First-principles data

[DFT-r2SCAN] AcClSe [F-43m]: mean electronic dielectric constant ε_∞ = 4.553, orientationally averaged refractive index in the long-wavelength limit = 2.134, birefringence (n_e − n_o) = 0.000
[DFT-r2SCAN] Ga2Al2As3P [Cmm2]: ΔH_f = -0.56 eV/atom